| Crystal | Space group | Functional | Result |
|---|---|---|---|
| NiPdTe3 | Cmc21 | DFT-r2SCAN | bandwidth of hyperbolic dispersion 0.00 eV; absorptive part ε_2 of the interband dielectric function averaged from 800 to 2500 nm 49 |
| Eu3Gd(PO4)4 | Cm | DFT-r2SCAN | energy separation between the spin-up and spin-down valence band maxima 0.21 eV; opposite-spin conduction band edge above the CBM 3.84 eV |
| Au4In2Sn | R-3m | DFT-r2SCAN | L* value 93; a* value 0.00; b* value 3; chroma C* 3 |
| KNiRuCl6 | P312 | DFT-HSE06 | computed energy band gap 2.11 eV |
| Ba2CuAu4Ge3 | P-4m2 | DFT-r2SCAN | d_NN(Au–Ge) 2.61 Å; d_NN(Cu–Au) 2.61 Å; d_NN(Ba–Cu) 3.45 Å |
| La3N2Cl | P63/mmc | DFT-r2SCAN | L* value 46; a* value 37; b* value 3; chroma C* 37 |
| ordered Hf1.5Zr0.5Au | P4mm | DFT-r2SCAN | reflectance (λ = 450 nm) 52 %; reflectance (λ = 550 nm) 53 %; reflectance (λ = 633 nm) 53 %; reflectance (λ = 650 nm) 53 % |
| Ca3LaY2Te6 | C2/m | r2SCAN+rVV10 | unscreened free-carrier plasma energy ħω_p 3.78 eV; lowest of the three principal unscreened plasma energies 3.10 eV; lowest-energy plasmon 1.58 eV; transparency bandwidth above the plasmon resonance 0.00 eV; α_s (opaque sample) 64 %; visible light transmittance of a 10 nm film 81 % |